## Sc$_5$Mg$_2$Pd$_2$Au (P4/mbm, No. 127)
DFT-r2SCAN results
resistivity–mean free path product along the worst axis: 28.1 ×10⁻¹⁶ Ω m²

## ScZrPd (P4mm, No. 99)
DFT-r2SCAN results
resistivity–mean free path product along the worst axis: 15.5 ×10⁻¹⁶ Ω m²
current spin polarisation P: 1 %

## YAgAs$_2$ (Pnma, No. 62)
DFT-r2SCAN results
resistivity–mean free path product along the worst axis: 534 ×10⁻¹⁶ Ω m²

## Sr$_3$CuFe$_2$O$_9$ (P$\bar{3}$m1, No. 164)
r2SCAN+U results
resistivity–mean free path product along the worst axis: 19.7 ×10⁻¹⁶ Ω m²
current spin polarisation P: 66 %